First-principles data

single Co adatom on Cu(111) with 0.25 ML Ti substituted into the top layer by transition-state theory on r²SCAN+rVV10 (remark: not checked against measurements; the adatom is metastable, as it's lower once it enters or rearranges the surface; functionals disagree on its spin; the added element's arrangement is assumed; the prefactor is assumed, and may be tenfold off) -> per-path rate constant for adatom exchange with a surface atom at 25 °C 18 s⁻¹, per-path rate constant for adatom exchange with a surface atom at 100 °C 3000 s⁻¹, per-path rate constant for adatom exchange with a surface atom at 250 °C 1e+06 s⁻¹, per-path rate constant for adatom exchange with a surface atom at 400 °C 2.7e+07 s⁻¹
single In atom adsorbed on Al(100) by transition-state theory on r²SCAN+rVV10 (remark: this method missed its lab check on barriers; the prefactor is assumed, and may be tenfold off) -> per-path rate constant for adatom exchange with a surface atom at 25 °C 960 s⁻¹, per-path rate constant for adatom exchange with a surface atom at 100 °C 70000 s⁻¹, per-path rate constant for adatom exchange with a surface atom at 250 °C 9.4e+06 s⁻¹, per-path rate constant for adatom exchange with a surface atom at 400 °C 1.4e+08 s⁻¹
single Os atom adsorbed on W(100) by transition-state theory on PBEsol with r²SCAN+rVV10's prefactor (remark: the same calculation in r2SCAN+rVV10 missed its lab check on barriers; the prefactor is assumed, and may be tenfold off) -> per-path rate constant for adatom exchange with a surface atom at 25 °C 7.8e-17 s⁻¹, per-path rate constant for adatom exchange with a surface atom at 100 °C 4e-11 s⁻¹, per-path rate constant for adatom exchange with a surface atom at 250 °C 0.00013 s⁻¹, per-path rate constant for adatom exchange with a surface atom at 400 °C 0.52 s⁻¹
a single Fe adatom on Pt(100) by transition-state theory on r²SCAN+rVV10 (remark: this method missed its lab check on barriers; the prefactor is assumed, and may be tenfold off) -> per-path rate constant for adatom exchange with a surface atom at 25 °C 13 s⁻¹, per-path rate constant for adatom exchange with a surface atom at 100 °C 2800 s⁻¹, per-path rate constant for adatom exchange with a surface atom at 250 °C 1.2e+06 s⁻¹, per-path rate constant for adatom exchange with a surface atom at 400 °C 3.5e+07 s⁻¹
single W atom adsorbed on Nb(100) by transition-state theory on PBEsol with r²SCAN+rVV10's prefactor (remark: the same calculation in r2SCAN+rVV10 missed its lab check on barriers; the prefactor is assumed, and may be tenfold off) -> per-path rate constant for adatom exchange with a surface atom at 25 °C 3.1e-19 s⁻¹, per-path rate constant for adatom exchange with a surface atom at 100 °C 5.4e-13 s⁻¹, per-path rate constant for adatom exchange with a surface atom at 250 °C 6.9e-06 s⁻¹, per-path rate constant for adatom exchange with a surface atom at 400 °C 0.060 s⁻¹
single W adatom on Ta(110) with 0.25 ML Ru substituted into the top layer by transition-state theory on r²SCAN+rVV10 (remark: not checked against measurements; the added element's arrangement is assumed; the prefactor is assumed, and may be tenfold off) -> per-path rate constant for adatom exchange with a surface atom at 25 °C 3.8e-07 s⁻¹, per-path rate constant for adatom exchange with a surface atom at 100 °C 0.0025 s⁻¹, per-path rate constant for adatom exchange with a surface atom at 250 °C 56 s⁻¹, per-path rate constant for adatom exchange with a surface atom at 400 °C 14000 s⁻¹